Calculated properties

Ca3Mg4 (P63/m), neutral Ca vacancy, 28-atom cell by PBEsol => density of states within about 0.4 eV of the Fermi level 0.792 states/eV per atom
Ti2AgAl3 (P3m1) by r2SCAN => density of states within about 0.4 eV of the Fermi level 0.633 states/eV per atom